Calculated properties

1. BaSrSbVO6 [F-43m]: r²SCAN (remark: doubtful: it includes the strain energy of another functional's geometry) energy of mixing from Ba2SbVO6 and Sr2SbVO6 in the Fm-3m structure 8.001 meV/atom